{"formula": "La4AlFe3O12", "sg": "No. 229", "xc": "PET-OMat-S (machine-learned potential)", "remark": "doubtful: the cell and its end members may not have kept one structure", "energy of mixing ΔE_mix (reference states: LaAlO3 and LaFeO3, both in space group Pm-3m) [meV atom⁻¹]": -2.624}